First-principles data

Within GGA-PBEsol, zinc-blende CdSe (temperature: 300, grain: 50) is found to have a lattice thermal conductivity in its best direction at 300 K by the Boltzmann equation in PBEsol of 8.17 W/(m K), a mean lattice thermal conductivity with one isotope of each element at 300 K by the Boltzmann equation in PBEsol of 8.46 W/(m K), a share of the heat-carrying phonons' scattering that is by four-phonon collisions at 300 K by the Boltzmann equation in PBEsol of 44 % and a free path beyond which half of the heat is carried at 300 K by the Boltzmann equation in PBEsol of 179.5 nm.

Within GGA-PBEsol, RbRhO2 (space group R-3m) (temperature: 300) is found to have a lattice thermal conductivity in its best direction at 300 K by the Boltzmann equation in PBEsol of 33.48 W/(m K), a lattice thermal conductivity in PBEsol at 300 K in the worst direction of 8.02 W/(m K), a ratio of the lattice thermal conductivity in PBEsol at 300 K in the best direction to that in the worst of 4.2, a mean lattice thermal conductivity with one isotope of each element at 300 K by the Boltzmann equation in PBEsol of 25.44 W/(m K), a mean width of the phonons, as a share of their frequency, at 300 K by the Boltzmann equation in PBEsol of 0.8 % and a free path beyond which half of the heat is carried at 300 K by the Boltzmann equation in PBEsol of 33.2 nm.

Within GGA-PBEsol, Li4MgWN4 (space group Pmmn) (temperature: 300) is found to have a lattice thermal conductivity in its best direction at 300 K by the Boltzmann equation in PBEsol of 11.32 W/(m K), a mean lattice thermal conductivity with one isotope of each element at 300 K by the Boltzmann equation in PBEsol of 9.88 W/(m K), a share of the heat-carrying phonons' scattering that is by four-phonon collisions at 300 K by the Boltzmann equation in PBEsol of 3 %, a free path beyond which half of the heat is carried at 300 K by the Boltzmann equation in PBEsol of 62.0 nm, a lattice thermal conductivity along a at 300 K by the Boltzmann equation in PBEsol of 10.48 W/(m K) and a lattice thermal conductivity along b at 300 K by the Boltzmann equation in PBEsol of 11.32 W/(m K).

LiTh3AsO5 (space group P4/nmm, No. 129) (temperature: 300) was studied in GGA-PBEsol, where its lattice thermal conductivity in its best direction at 300 K by the Boltzmann equation in PBEsol equals 11.11 W/(m K), its mean lattice thermal conductivity with one isotope of each element at 300 K by the Boltzmann equation in PBEsol equals 8.69 W/(m K), its share of the heat-carrying phonons' scattering that is by four-phonon collisions at 300 K by the Boltzmann equation in PBEsol equals 5 % and its free path beyond which half of the heat is carried at 300 K by the Boltzmann equation in PBEsol equals 23.3 nm.

Within GGA-PBEsol, K2TaSbO6 (space group Fm-3m, No. 225) (temperature: 300, grain: 20) is found to have a lattice thermal conductivity in its best direction at 300 K by the Boltzmann equation in PBEsol of 15.97 W/(m K), a mean lattice thermal conductivity with one isotope of each element at 300 K by the Boltzmann equation in PBEsol of 16.09 W/(m K), a share of the heat-carrying phonons' scattering that is by four-phonon collisions at 300 K by the Boltzmann equation in PBEsol of 10 % and a free path beyond which half of the heat is carried at 300 K by the Boltzmann equation in PBEsol of 35.8 nm.

Within GGA-PBEsol, K2Li3InO4 (space group P-1, No. 2) (temperature: 300) is found to have a lattice thermal conductivity in its best direction at 300 K by the Boltzmann equation in PBEsol of 1.65 W/(m K), a mean lattice thermal conductivity with one isotope of each element at 300 K by the Boltzmann equation in PBEsol of 1.33 W/(m K), a share of the heat-carrying phonons' scattering that is by four-phonon collisions at 300 K by the Boltzmann equation in PBEsol of 25 % and a free path beyond which half of the heat is carried at 300 K by the Boltzmann equation in PBEsol of 6.3 nm.

Within GGA-PBEsol, TaVO5 (space group Cmcm, No. 63) (temperature: 300) is found to have a lattice thermal conductivity in its best direction at 300 K by the Boltzmann equation in PBEsol of 3.11 W/(m K), a mean lattice thermal conductivity with one isotope of each element at 300 K by the Boltzmann equation in PBEsol of 2.37 W/(m K), a share of the heat-carrying phonons' scattering that is by four-phonon collisions at 300 K by the Boltzmann equation in PBEsol of 24 %, a free path beyond which half of the heat is carried at 300 K by the Boltzmann equation in PBEsol of 3.7 nm, a lattice thermal conductivity along a at 300 K by the Boltzmann equation in PBEsol of 2.68 W/(m K) and a lattice thermal conductivity along b at 300 K by the Boltzmann equation in PBEsol of 1.33 W/(m K).

Zn2GaTaN4 (space group I-4) (temperature: 300, grain: 20) was studied in GGA-PBEsol, where its lattice thermal conductivity in its best direction at 300 K by the Boltzmann equation in PBEsol equals 43.41 W/(m K), its lattice thermal conductivity in its worst direction at 300 K by the Boltzmann equation in PBEsol equals 42.62 W/(m K), its ratio of the best direction's lattice thermal conductivity to the worst's at 300 K by the Boltzmann equation in PBEsol equals 1.02, its mean lattice thermal conductivity with one isotope of each element at 300 K by the Boltzmann equation in PBEsol equals 46.05 W/(m K), its mean width of the phonons, as a share of their frequency, at 300 K by the Boltzmann equation in PBEsol equals 0.5 % and its free path beyond which half of the heat is carried at 300 K by the Boltzmann equation in PBEsol equals 194.0 nm.

KRhO2 (space group R-3m, No. 166) (temperature: 300) was studied in GGA-PBEsol, where its lattice thermal conductivity in its best direction at 300 K by the Boltzmann equation in PBEsol equals 44.88 W/(m K), its lattice thermal conductivity in PBEsol at 300 K in the worst direction equals 10.51 W/(m K), its ratio of the lattice thermal conductivity in PBEsol at 300 K in the best direction to that in the worst equals 4.3, its mean lattice thermal conductivity with one isotope of each element at 300 K by the Boltzmann equation in PBEsol equals 34.22 W/(m K), its mean width of the phonons, as a share of their frequency, at 300 K by the Boltzmann equation in PBEsol equals 0.5 % and its free path beyond which half of the heat is carried at 300 K by the Boltzmann equation in PBEsol equals 49.3 nm.